Calculated properties

Within scalar-relativistic r2SCAN, an isolated neutral Kr–Ir atom pair (for the lowest-energy unrestricted determinant found) is found to have an expectation value of S² (2.4 Å apart) of 3.76, an expectation value of S² (2.6 Å apart) of 3.76 and an expectation value of S² (2.8 Å apart) of 3.75.
Within DD-r2SCAN, N at an interstitial site in alpha-quartz silica (M$_{tot}$ = 0 μ_B at q = -1, M$_{tot}$ = 1 μ_B at q = -2, metastable state at q = -1) (remark: a lower electronic state was found; one charge is never the lowest (negative U); such values missed their lab check) is found to have a vertical photoionization energy (electron release from charge -2) of 5.94 eV and a vertical emission energy if radiative (hole capture at charge -2) of 4.64 eV.
Co at an interstitial site in cubic indium oxide was studied in r2SCAN meta-GGA, where its distance from the Co atom to its nearest neighbour, O (charge +4) equals 1.92 Å, its distance from the Co atom to its nearest neighbour, O (charge +3) equals 1.98 Å, its distance from the Co atom to its nearest neighbour, O (charge +2) equals 2.12 Å and its distance from the Co atom to its nearest neighbour, O (charge +1) equals 2.12 Å.
[InCl(H$_2$O)$_5$]²⁺(aq) (octahedral coordination, spin singlet) was studied in B3LYP-D4/C-PCM with no outer waters, where its highest harmonic wavenumber equals 3798 cm-1.
Within transition-state theory with Eckart tunneling on r2SCAN-D4//ωB97X-D3(BJ), the bimolecular gas-phase exchange ZrCl$_4$ + SiH$_2$I$_2$ → ZrCl$_3$I + SiH$_2$ClI (remark: not checked against measurements) is found to have a log10 of the rate constant in cm³ molecule⁻¹ s⁻¹ (100 °C, high-pressure limit) of -26.1, a log10 of the rate constant in cm³ molecule⁻¹ s⁻¹ (200 °C, high-pressure limit) of -23.7, a log10 of the rate constant in cm³ molecule⁻¹ s⁻¹ (300 °C, high-pressure limit) of -22.1 and a log10 of the rate constant in cm³ molecule⁻¹ s⁻¹ (400 °C, high-pressure limit) of -21.0.
Pinacolborane adsorbed on clean TiN (100) facet (lateral cell area 1.16 nm², under 10 Pa of gas) was studied in transition-state theory on optB88-vdW//r2SCAN+rVV10 (remark: not checked against measurements), where its log10 of the equilibrium fractional coverage by the intact molecule, ignoring reactions (250 °C) equals -0.1.
Within HSE06 ΔSCF on r2SCAN geometries, a Ga atom (neighbours O at 1.85, 1.86, 1.86 and 1.87 Å; nearest metal Zn at 2.99 Å) in melt-quenched amorphous InGaZnO$_4$ (quench rate 3 K/ps) (defect-free, melt-quenched sample 8) (remark: not checked against measurements; a learned potential made the glass) is found to have a core-level Ga 2p binding-energy shift (relative to its element's mean in the defect-free film) of 0.02 eV.
V_O defect in the interface region of a-SiO$_2$ on a-InGaZnO$_4$ (3.2 Å from interface 1 in a-SiO$_2$, coordinated by 2 Si) was studied in HISS (remark: one site in one model; one charge is only metastable; includes a wider rearrangement of the stack; not converged with the cell's size; the same calculation in HSE06 missed its lab check), where its transition level above valence band of amorphous InGaZnO4 (+2/+1) equals 5.60 eV and its transition level above valence band of amorphous InGaZnO4 (+2/0) equals 3.60 eV.
Within r2SCAN meta-GGA, Al (aluminum) [Fm$\bar{3}$m, cubic] (sheared along [11$\bar{2}$] on (111), cell otherwise free to relax) (remark: past the first instability in r2SCAN) is found to have a volume change (at 17.5% shear strain) of 1.5 %, a volume change (at 19% shear strain) of 1.7 %, a volume change (at 21% shear strain) of 1.9 % and a volume change (at 24.5% shear strain) of 2.3 %.
Within DD-PBE0 on r2SCAN geometries, indium interstitial in hydrogenated silicon nitride glass (SiN:H), 20 at.% hydrogen (net charge +1, Fermi energy at midgap, cell average over ground-state sites) (remark: not checked against measurements; the glass is a bond-switching model; the guest binds to a flaw of the glass in some cells) is found to have a solution energy (against a free In atom) of -0.99 eV.
Substitutional Re on the Si site in beta-silicon nitride (M$_{tot}$ = 0 μ_B at q = -1, M$_{tot}$ = 1 μ_B at q = -2, metastable state at q = -2) was studied in r2SCAN meta-GGA (remark: one charge is never the lowest (negative U); this method missed its lab check), where its transition level above valence band (-1/-2) equals 4.34 eV and its transition level below conduction band (-1/-2) equals 0.64 eV.
The reaction GeH3* → GeH* + H2(g) (elimination from an adsorbed fragment; the group's H leaves with one of its own H atoms) at the two atoms of one dimer (Ge-GeH3 and Ge-H) on otherwise H-covered Si(001)-2×1 (2.36 nm² cell) was studied in ωB97M-V//r2SCAN+rVV10 with a CCSD(T) cluster correction (remark: not checked against measurements; a lower path may exist), where its activation barrier equals 2.00 eV and its reverse barrier (from the adsorbed products) equals 0.59 eV.
an isolated Mo adatom on Mo-doped Ta(110) (25% substitution in the first layer) was studied in r2SCAN+rVV10 (remark: not checked against measurements; the added element's arrangement is assumed), where its hopping diffusion barrier in the easiest direction equals 1.103 eV.
A substitutional Co atom in Rh (rhodium) [Fm$\bar{3}$m, cubic] was studied in RPBE + defect scattering theory (remark: the functionals differ widely), where its residual resistivity in the dilute limit equals 1.54 μΩ cm per at.%.
an extra Cu atom in borosilicate glass with four B to 15 Si (charge +1, mean over cells) was studied in HSE06 on r2SCAN geometries (remark: not checked against measurements; the glass is a bond-switching model), where its barrier to migrate 10 Å from its lowest site equals 0.79 eV.
Within r2SCAN ΔSCF on r2SCAN+rVV10 geometries, an O atom (bonded to Mo, and to 2 W of the surface) of intact adsorbed MoO2Cl2 on pristine tungsten (110) substrate (areal coverage of 0.88 per square nanometer) (remark: its lab check passed, but had no case like this; partly dissociated, with a bond stretched by over 18%; at best metastable, as a reacted form is lower) is found to have a core-level O 1s binding energy (from the Fermi level, calibrated to one measured line) of 530.22 eV.
Substitutional Pt on the Ni site in B31 nickel monosilicide was studied in DFT (PBEsol) (remark: not checked against measurements), where its relaxation volume equals 7.0 Å³, its slope of the formation energy with tensile biaxial strain in the (001) plane equals -78 meV/% and its slope of the formation energy with tensile strain under uniaxial stress along [100] equals -29 meV/%.
the reaction Al(CH3)I* → AlI* + CH3* on Al-terminated Al3Ta(110) was studied in r2SCAN+rVV10//rev-vdW-DF2 (remark: this method puts whole depositions too far uphill; the surface itself rearranges), where its reaction energy (each species adsorbed separately) equals 0.78 eV.
an isolated neutral Sc–Tc atom pair (lowest of the calculated electronic states) was studied in scalar-relativistic r2SCAN, where its energy of the next electron configuration found above the lowest (1.8 Å apart) equals 0.44 eV and its energy of the next electron configuration found above the lowest (2 Å apart) equals 0.51 eV.
Within ωB97M-V//ωB97X-D3(BJ), the gas-phase reaction TiOCl$_2$⁻ → TiOCl + Cl⁻ (remark: not checked against measurements; unsure, as CCSD(T) disagrees) is found to have a dissociation energy at 0 K of 3.45 eV.
An O atom (bonded to 2 In and 2 Zn; 2.85 Å from the defect) at an O vacancy (charge +2; the missing O was bonded to 1 In and 3 Zn; nearest metals In at 2.1 Å, Zn at 2.3 Å, Zn at 2.7 Å, Zn at 3.1 Å and Zn at 3.2 Å) in amorphous In-Zn oxide (In:Zn = 1:3) was studied in LAK on r2SCAN geometries (remark: such values missed their lab check; a learned potential made the glass), where its quadrupole coupling C_Q of ¹⁷O equals -3.13 MHz.
An O monovacancy complexed with substitutional Al on the Zr site in monoclinic zirconia [P2$_1$/c, monoclinic] (minimum-energy configuration at every charge state) was studied in HSE06 hybrid DFT (remark: not checked against measurements), where its transition level above valence band (+1/0) equals 4.26 eV, its pressure coefficient of the transition level's height above the valence band (+1/0) equals 2 meV/GPa and its pressure coefficient of the transition level's depth below the conduction band (+1/0) equals -6 meV/GPa.
Within scalar-relativistic CCSD(T), an isolated neutral Ne–As atom pair (lowest state found, E(AB) − E(A) − E(B)) (remark: not checked against measurements) is found to have an interaction energy (2.8 Å apart) of 0.154 eV, an interaction energy (3 Å apart) of 0.079 eV and an interaction energy (3.25 Å apart) of 0.035 eV.
Within r2SCAN+rVV10 with HSE06 band edges, F at an interstitial site in ordered GeSe$_{0.75}$S$_{0.25}$ [P$\bar{1}$, triclinic] (ordered alloy, under the most favorable growth conditions for the defect, Δμ_F = -3.34 eV relative to the elemental phase) (remark: a lower state may be missing; not checked against measurements) is found to have a formation energy with Fermi level at valence band top (charge +1) of 0.18 eV, a formation energy with Fermi level at valence band top (charge 0) of 1.15 eV, a formation energy with Fermi level at valence band top (charge -1) of 1.83 eV and a formation energy with Fermi level in mid gap of 0.91 eV.
Within r2SCAN meta-GGA, an O atom (bonded to 2 In and 1 Ga; 3.13 Å from the defect) at interstitial H (charge +1; as a hydroxyl; nearest metals Ga at 2.3 Å, In at 2.5 Å, In at 2.5 Å, Ga at 2.7 Å and Ga at 2.9 Å) in amorphous In-Ga-O with In:Ga = 1:2 (remark: such values missed their lab check; a learned potential made the glass; the sign means little, as η is near 1) is found to have a quadrupole coupling C_Q of ¹⁷O of 4.85 MHz and a field-gradient asymmetry η of 0.93.
the reaction CoCl$_2$(C$_2$H$_4$)(g) + e⁻ → CoCl(C$_2$H$_4$)⁺(g) + Cl(g) + 2e⁻ was studied in ωB97M-V//ωB97X-D3(BJ) (remark: not checked against measurements), where its thermochemical threshold energy at 0 K equals 11.22 eV.
Within PBE0-D3(BJ) on r2SCAN+rVV10 geometries, one H2 molecule in amorphous Al2O3 (at one cell's lowest site, centred 2.08 Å from the nearest atom of the undisturbed glass, closest contact H to O 2.00 Å) (remark: not checked against measurements; a learned potential made the glass) is found to have a solution energy (from the free gas, negative if bound) of 0.10 eV.
Within RPBE ΔSCF on r2SCAN+rVV10 geometries, a C atom (bonded to 3 H and Si; one of 6 alike) of gaseous bis(trimethylsilyl)selenium (Se(SiMe3)2) (single molecule in vacuum) (remark: its lab check passed, but lacked some of these elements) is found to have a core-level C 1s binding energy (from the vacuum level, calibrated to one measured line) of 289.69 eV and a core-level C 1s binding-energy shift (relative to C bonded to 4 H in gaseous CH4) of -1.15 eV.
the entrance-channel complex of the gas-phase MoO$_2$Br$_2$ + AlH$_3$ → MoH(O)$_2$Br + AlH$_2$Br exchange reaction (total electron spin 0) was studied in r2SCAN-D4//ωB97X-D3(BJ) (remark: not checked against measurements), where its enthalpy at 298 K relative to the separated reactants equals -86.3 kJ/mol.
Within rev-vdW-DF2, the reaction Ir(C2H4)2(Cp)* + H* → Ir(C2H4)2* + CpH* on Si-terminated IrSi(011) (axes b < a < c) (remark: this method puts whole depositions too far uphill; an adsorbed state has a lower form, perhaps behind a barrier) is found to have a reaction energy (each species adsorbed separately) of -2.32 eV.
Within HSE06 on r2SCAN+rVV10 geometries, a self-standing TiO$_2$(100) film of 6 cationic layers derived from the bulk brookite structure (indices based on a 9.2 × 5.4 × 5.1 Å unit cell, Cl substituted for 1 O per 28 Å² on each face, 2 Cl per O removed) (remark: not checked against measurements; these methods wrongly put other TiO2 phases below rutile) is found to have an energy relative to the bulk rutile (P42/mnm) phase and free HCl and H2O at 0 K of 163.8 meV per cation and an energy of the crystal that it was cut from relative to the bulk rutile (P42/mnm) phase of -41.7 meV per cation.
Within rev-vdW-DF2, CO surface species on an WSi$_2$(112) slab (tetragonal, Si-terminated) (remark: this method missed its lab check) is found to have an adsorption energy (negative if bound) of -0.85 eV and a formation energy (against CH4(g), H2O(g) and H2(g)) of 1.90 eV.